First-principles data

Calculations on CCrGaNb (P-3m1, #164) with DFT (r2SCAN) yield a density of states at the Fermi level of 0.38 per eV per atom.